DFT results

F diffusion along the Σ7 (321)[-111] symmetric tilt grain boundary in bcc Mo by DFT-r2SCAN (remark: this method missed its lab check) => interstitial F migration energy along [-111] 0.46 eV, interstitial F migration energy along [1-45] 2.57 eV